DFT results

Calculations on Re(Hf) in HfZrO4 [#4] (atomically ordered alloy) with DFT-r2SCAN yield a distance from the Re atom to its nearest neighbour, O (charge -5) of 2.04 Å and a displacement of the Re atom from the lattice site (charge -5) of 0.95 Å.